Calculated properties

[r2SCAN] Rb₂LiCoH₆ (rubidium lithium cobalt hydride) (P-3m1, trigonal): nearest-neighbour Co–H distance = 1.56 Å, nearest-neighbour Li–H distance = 1.94 Å, nearest-neighbour Rb–H distance = 2.93 Å
[r2SCAN] Ta2Nb5Ni6 (R-3m): shortest Ni–Ni distance = 2.41 Å, nearest-neighbour Nb–Ni distance = 2.55 Å, shortest Nb–Nb distance = 2.58 Å, nearest-neighbour Ta–Ni distance = 2.70 Å
[r2SCAN] Li₂ScNpO₆ (lithium scandium neptunium oxide) (R3, rhombohedral): nearest-neighbour Li–O distance = 1.99 Å, nearest-neighbour Np–O distance = 2.01 Å, nearest-neighbour Sc–O distance = 2.08 Å
[r2SCAN] ordered NiGe₀.₅Si₀.₅ (Pmc2₁, orthorhombic): nearest-neighbour Ni–Si distance = 2.27 Å, nearest-neighbour Ni–Ge distance = 2.32 Å
[r2SCAN+rVV10] C₃H₉Cl₂CuNO₂ (P2₁/c, monoclinic): nearest-neighbour H–O distance = 0.98 Å, nearest-neighbour H–C distance = 1.09 Å, nearest-neighbour C–O distance = 1.26 Å, nearest-neighbour N–C distance = 1.32 Å, nearest-neighbour Cu–O distance = 1.96 Å, nearest-neighbour H–Cl distance = 2.14 Å
[r2SCAN] CuCd₂F₈ (copper cadmium fluoride) (C2/m, monoclinic): nearest-neighbour Cu–F distance = 1.75 Å, nearest-neighbour Cd–F distance = 2.21 Å
[r2SCAN+rVV10] CsYSe₂ (cesium yttrium selenide) (P6₃/mmc, hexagonal): nearest-neighbour Y–Se distance = 2.89 Å, nearest-neighbour Cs–Se distance = 3.56 Å
[r2SCAN] NaMgZn2F8 (C2/m): nearest-neighbour Zn–F distance = 1.91 Å, nearest-neighbour Mg–F distance = 1.97 Å, nearest-neighbour Na–F distance = 2.18 Å
[r2SCAN] Ca2Cu2Zn15 (R-3m): shortest Zn–Zn distance = 2.53 Å, shortest Cu–Cu distance = 2.57 Å, nearest-neighbour Ca–Cu distance = 3.08 Å
[r2SCAN] intermetallic Y₃IrPd₂ (Cmmm, orthorhombic): nearest-neighbour Y–Ir distance = 2.96 Å, nearest-neighbour Y–Pd distance = 2.98 Å
[r2SCAN+rVV10] Ba₄IrAuBr₂ (barium iridium gold bromide) (P2/m, monoclinic): nearest-neighbour Ba–Ir distance = 3.02 Å, nearest-neighbour Ba–Au distance = 3.20 Å, nearest-neighbour Ba–Br distance = 3.40 Å
[r2SCAN] Fr₂UTe₃O₁₂ (R-3m, rhombohedral): nearest-neighbour Te–O distance = 1.94 Å, nearest-neighbour U–O distance = 2.15 Å, nearest-neighbour Fr–O distance = 3.27 Å